## ordered Ba0.5Ca1.5Zn(100) surface (P4mm), outermost layer a half layer of Ca2Zn, subsurface BaCaZn
r2SCAN results
directionally averaged tensile surface stress: 0.2 N/m

## InNb4Ti(110) surface (Cmmm), outermost layer a half layer of In, subsurface Nb
r2SCAN results
directionally averaged tensile surface stress: 2.0 N/m

## Pd4Y5Si6(001) surface (Immm), outermost layer Y, subsurface 2 Pd
r2SCAN results
directionally averaged tensile surface stress: 2.4 N/m

## CuNiBaAs2(001) surface (I-4m2), outermost layer a half layer of Ba, subsurface As
r2SCAN results
directionally averaged tensile surface stress: 0.5 N/m

## CoS2(110) surface (Pa-3), outermost layer S, subsurface Co2S2
r2SCAN results
directionally averaged tensile surface stress: 2.2 N/m

## Ni2TbB2C(101) surface (I4/mmm), outermost layer a half layer of Tb, subsurface Ni
r2SCAN results
directionally averaged tensile surface stress: 0.9 N/m

## Ba2O (P4/nmm), (100) surface, ending in Ba2O over Ba2O
r2SCAN+rVV10 results
directionally averaged tensile surface stress: 0.8 N/m

## C9H9ClCuN5(011) surface (P-1), outermost layer H, subsurface H and CH
r2SCAN+rVV10 results
directionally averaged tensile surface stress: 0.1 N/m

## RhVAs(100) surface (Pnma), outermost layer V, subsurface Rh
r2SCAN results
directionally averaged tensile surface stress: -1.5 N/m

## UScCsSe5(010) surface (Cmcm), outermost layer 2 Se, subsurface Cs
r2SCAN+rVV10 results
directionally averaged tensile surface stress: 0.1 N/m

## B-Ta2O5(001) surface (C2/c), outermost layer O, subsurface O
r2SCAN results
directionally averaged tensile surface stress: 2.2 N/m

## Al3CuCo2Zr3(10-10) surface (P-62m), outermost layer a half layer of ZrCuAl, subsurface Al
r2SCAN results
directionally averaged tensile surface stress: 1.3 N/m